First-principles data

formula & method & remark & result \\
\hline
cubic ZnS (110) deposited on cubic RuS₂ (100) & r2SCAN+rVV10 & - & work of separation 0.776 J/m²; shortest distance across 2.34 Å; interface dipole 0.269 eV \\
interface of InAsP (12.5% P) with InAsP (50% P) on InP(001) & HSE06 + SOC & - & electron barrier from the first layer into the second 0.177 eV; hole barrier from the first layer into the second 0.210 eV; theoretical first layer's gap 0.447 eV; theoretical second layer's gap 0.834 eV \\
Al₂O₃/Pd interface & DFT (r2SCAN) & a learned potential made the glass & work function of the parted electrode 4.96 eV; unrelaxed work of separation 1.02 J/m² \\
rhombohedral As (0001) deposited on cubic CdTe (110) & r2SCAN+rVV10 & - & shortest distance across 3.34 Å; interface dipole -0.0414 eV \\
F-43m InSb(110) on P42/mnm SnO2(100), fit 4 & r2SCAN+rVV10 & - & work of separation 0.717 J/m²; shortest distance across 2.09 Å; interface dipole -1.41 eV \\
Pt2Ge on Cd2SeTe(001) & DFT (r2SCAN) & - & interface energy 0.673 J/m² \\
cubic ZrN (100) deposited on cubic Rb₂PtCl₆ (100) & r2SCAN+rVV10 & this method failed a lab check: work of separation & work of separation 0.504 J/m² \\
Im-3m Ta(110) on F-43m ZnTe(110) & r2SCAN+rVV10 & this method failed a lab check: work of separation & work of separation 2.03 J/m² \\